Q: What does r²SCAN+rVV10 give for the reaction N-H* + HfCl4 → N-HfCl3* + HCl at a full inhibitor layer of butanoic acid (bound by nPrCOOH + NH2* → C4H7O2* + NH3; 4.3 per nm²), less one molecule per cell, on NH<sub>2</sub>/NH-terminated amorphous Si<sub>3</sub>N<sub>4</sub> (4.3 NH<sub>2</sub>/nm², 4.3 NH/nm²) (1.16 nm² cell) (remark: one patch of a glass that a learned potential made; the slab has a lower form)?
A: The transition-state Bader charge of the reacting H atom is 0.42 e, the transition-state Bader charge of the reacting Hf atom is 2.51 e and the transition-state Bader charge of the reacting Cl atom is -0.59 e.

Task: estimate the r²SCAN+rVV10 result for the reaction O-H* + Hf(OtBu)4 → O-Hf(OtBu)3* + tBuOH (Hf(OtBu)4 = tetrakis(tert-butoxo)hafnium) at a full inhibitor layer of butylphosphonic acid (bound by BuPO3H2 + OH* → PC4H10O3* + H2O; 3.3 per nm²), less one molecule per cell, on amorphous HfO2 with 6.7 OH per nm² (1.19 nm² cell) (remark: a surface atom is drawn up, over an unknown barrier; an unconfirmed saddle; one patch of a glass that a learned potential made).
Answer: transition-state Bader charge of the reacting H atom 0.62 e and transition-state Bader charge of the reacting Hf atom 2.67 e

Task: estimate the r²SCAN+rVV10 result for the reaction O-H* + SiMe3(OEt) → O-SiMe3* + EtOH (first ligand exchange) on OH-covered a-SiO<sub>2</sub> with 4.1 OH nm⁻² (1.45 nm² cell) (remark: one patch of a glass that a learned potential made).
Answer: transition-state Bader charge of the reacting H atom 0.65 e and transition-state Bader charge of the reacting Si atom 3.03 e